Calculated properties

Compound, Case, Functional, Remark, Initial-state chemical shift of the O 1s binding energy from its mean in the defect-free film [eV], Change in the atom's initial-state O 1s binding energy on introducing the defect [eV]
low-density amorphous structure of InGaZnO4 at 4.75 grams per cubic centimetre, "O atom (bonded to 1 In, 1 Ga and 1 Zn; 3.42 Å from the defect) at an O vacancy (charge 0; the missing O was bonded to 1 In and 1 Ga; nearest metals In at 1.6 Å, Ga at 1.6 Å, In at 3.2 Å, Zn at 3.6 Å and Ga at 3.8 Å)", r2SCAN meta-GGA, not checked against measurements; a learned potential made the glass; with the core hole its sign may differ, 0.16, 0.07